We ran r2SCAN on Cr$_{3}$Mg$_{2}$O$_{8}$ (No. 186) and found that its e$_{33}$,max is 0.36 C/m², its maximum longitudinal piezoelectric strain coefficient is 3.0 pC/N, its largest shear component of the piezoelectric tensor d$_{ij}$ is 5.9 pC/N, its hydrostatic piezoelectric coefficient d$_{h}$ is 0.6 pC/N, its lowest principal piezoelectric d coefficient (E ∥ polar axis) is -1.2 pC/N and its highest e$_{31}$,f of a substrate-clamped film is 0.45 C/m².